## a-W72Si18C10, melt-quench model
r2SCAN on PBEsol geometries results
remark: a learned potential made the glass
rough share of the projected density of states at the Fermi level (on W): 97 %
rough share of the projected density of states at the Fermi level (on Si): 2 %
rough share of the projected density of states at the Fermi level (on C): 1 %

## CuAl2 (copper dialuminide) [I4/mcm], Ti randomly substituted for Al, 11.9 defects per 100 lattice sites, i.e. 18% of the Al sublattice
r2SCAN on PBEsol geometries results
rough share of the projected density of states at the Fermi level (on Cu): 29 %
rough share of the projected density of states at the Fermi level (on Al): 15 %
rough share of the projected density of states at the Fermi level (on Ti): 56 %